DFT results

## Au4PtY5 [No. 123], (101) face, 10.4 Å film
HSE12s results
work function φ: 3.54 eV

## BiSnInMg, slab model of the (110) surface, about 7 Å thick (on the ordered crystal's own axes), with Tl for the outermost In
r2SCAN meta-GGA results
work function φ: 3.99 eV

## ScAuSn [P63mc], (10-10) surface, 7.8 Å film
GGA-PBEsol results
work function φ: 4.59 eV

## AuRu2Sc3 [No. 123], (110) face, 9.2 Å film
r²SCAN+SOC results
work function φ: 4.03 eV

## Co3Ru [No. 164], (10-10) face, 8.9 Å film
GGA-PBEsol results
work function φ: 4.87 eV

## AuSnAs [C2], (100) surface, 6.7 Å film
HSE06 hybrid DFT results
work function φ: 4.46 eV

## PtY2Te [No. 160], (11-20) face, 12.4 Å film
HSE06 hybrid DFT results
work function φ: 3.31 eV

## Sr4Sb2N [No. 139], (100) face, 7.5 Å film
GGA-PBEsol results
work function φ: 3.15 eV

## Mg4PdAl [I422], (100) surface, 13.4 Å film
GGA-PBEsol results
work function φ: 3.52 eV

## Y4SnC2Bi [No. 187], (11-20) face, 9.0 Å film
r2SCAN meta-GGA results
work function φ: 2.67 eV

## LaPtPdIn [P-6m2], (11-20) surface, 11.5 Å film
r²SCAN+SOC results
work function φ: 3.56 eV

## Zn2Ag2Au3 [No. 12], (001) face, 6.3 Å film
optB88-vdW results
work function φ: 4.76 eV

## MoTi2CrN4 [No. 156], (11-20) face, 5.6 Å film
GGA-PBEsol results
work function φ: 3.70 eV

## Zn2Ti3N [No. 213], (001) face, 10.1 Å film
HISS results
work function φ: 3.70 eV

## Nb5Ta4Ti [No. 123], (110) face, 9.3 Å film
GGA-PBEsol results
work function φ: 4.73 eV

## fcc Ag, (311) face, 12.2 Å film
PBEsol+D3(BJ) results
work function φ: 4.35 eV
experiment: Ag (fcc (A1), Fm-3m): work function = 4.5 eV